At the r²SCAN+rVV10 level, benzene adsorbed on amorphous SiO2 with 4.1 OH per nm² (associative (non-dissociative) adsorption at 0.69 nm⁻²) (remark: one small patch, and a learned potential made the glass; the surface is metastable, as it has a lower form) shows a substrate deformation energy E_def,sub of 0.02 eV, an adsorbate strain energy (distortion/interaction analysis) of 0.00 eV, an E_int between the deformed adsorbate and surface of -0.68 eV and a dispersion component of the adsorption energy from the nonlocal correlation functional of -0.38 eV.
At the rev-vdW-DF2 level, an ordered monolayer of the thiol C7H8S (R-SH → RS* + ½ H2, R = benzyl) on bare W(110) (4.72 molecules per nm², 2 per cell) (remark: this kind of calculation missed its lab check; such tilts were far too large) shows a mean chain tilt from the substrate normal of 29 °.
According to r²SCAN+rVV10 on rescaled PBEsol geometries, the Al₃Sc (221) surface (L12 structure, unreconstructed, vicinal to (111), second lowest-energy edge termination in PBEsol at midway chemical potentials, whose least coordinated atom is Al with 7 neighbours, with 0.33 fewer Sc atoms per period than the crystal and its terraces would have) (remark: not checked against measurements) has a specific surface energy (chemical potentials midway between the pure elements' limits) of 1.68 J m⁻².
According to transition-state theory on RPBE//r²SCAN+rVV10, the reaction BH3(g) → BH2* + H* (dissociative adsorption) at neighbouring atoms of two dimers in one row (bare Ge and bare Ge) on clean Si(001)-2×1 (2.36 nm² cell) (remark: r2SCAN+rVV10 missed its lab check on barriers; a higher saddle may lie on the way) has a log10(rate/s⁻¹) per free site from the gas at 1 Torr, 1000 °C of 3.4, a log10 k_ads→TS (k in s⁻¹) at 400 °C of 5.6, a log10 k_ads→TS (k in s⁻¹) at 600 °C of 7.4, a log10 k_ads→TS (k in s⁻¹) at 800 °C of 8.5 and a log10 k_ads→TS (k in s⁻¹) at 1000 °C of 9.2.
According to ωB97X-D3(BJ), gaseous SnF3Cl (name: chlorotrifluorotin) has a r(Sn-F) (center to ligand) of 1.884 angstrom, a tin–chlorine distance of 2.253 angstrom, a smallest ∠(Cl–Sn–F) of 111 °, a largest ∠Cl–Sn–F of 112 ° and a F–Sn–F angle of 107 °.
At the r²SCAN+rVV10//rev-vdW-DF2 level, dissociation of adsorbed C₂H₆ into 2 adsorbed CH₃ on Ru(0001) (remark: not checked against measurements) shows a surface reaction energy ΔE, each adsorbate in its own cell of -0.66 eV.
According to r²SCAN+rVV10, W on S's site beside a vacancy of S across the layer in free-standing monolayer 2H-WS₂ (remark: not checked against measurements) has a pairing energy (neutral pair from neutral constituents, energy cost of separating the pair) of 0.25 eV.
According to r²SCAN+rVV10, an inhibitor layer of butanethiol (bound by BuSH + OH* → C4H9S* + H2O) on hydroxylated hexagonal La₂O₃(0001) (10.0 OH/nm²) (1.20 nm² supercell) (remark: this method missed its lab check on layers' densities and losses; the slab has a lower form) has a ΔE_rxn per added molecule, 5 → 5.8 nm⁻² of 0.14 eV and a ΔE_rxn per added molecule, 5.8 → 6.7 nm⁻² of 1.05 eV.
According to rev-vdW-DF2, cyclo[C(CH₃)(SiCl₂)CHCHCHCH] on Si-terminated PtSi(011) (axes b < a < c) (remark: this method missed its lab check) has a ΔE_form (ref. CH₄(g), SiH₄(g), HCl(g), H₂(g)) of 2.35 eV.
According to optB88-vdW//rev-vdW-DF2, CH₃N(CH₃)CH₂CN(CH₃)CH₃* dissociation to CH₃N(CH₂)CH₂CN(CH₃)CH₃* + H* at the (111) surface of nickel (remark: not checked against measurements) has a surface reaction energy ΔE, each adsorbate in its own cell of -0.04 eV.
At the DFT-HSE06 level, the carbon interstitial neighboring tin on a lattice site (Cᵢ–Sn_Si) in diamond cubic Si (global-minimum configuration found for each charge state) shows a change in defect formation energy at -1.5% volumetric strain under hydrostatic deformation, charge state +1, Fermi level at the VBM of 189 meV, a change in defect formation energy at +1.5% volumetric strain under hydrostatic deformation, charge state +1, Fermi level at the VBM of -185 meV, an E_f(ε) − E_f(0) for charge state q = +1 with EF at the VBM, biaxial strain ε = -2% in the (001) plane, most favorable orientation of 80 meV, an E_f(ε) − E_f(0) for charge state q = +1 with EF at the VBM, biaxial strain ε = +2% in the (001) plane, most favorable orientation of -311 meV, a formation energy at -1% strain under [110] uniaxial stress relative to the unstrained crystal, charge state +1, energetically most favourable orientation, Fermi level at the valence band maximum of 10 meV and a formation energy at +1% strain under [110] uniaxial stress relative to the unstrained crystal, charge state +1, energetically most favourable orientation, Fermi level at the valence band maximum of -108 meV.
According to r²SCAN+rVV10//rev-vdW-DF2, an adlayer of AlCl on Al/Ir-terminated IrAl(110) (1.02 nm² cell) (remark: not checked against measurements; the surface itself rearranges; a forced packing, past saturation) has an average chemisorption or physisorption energy per adsorbate at 10.8 per nm², negative if bound of -2.92 eV.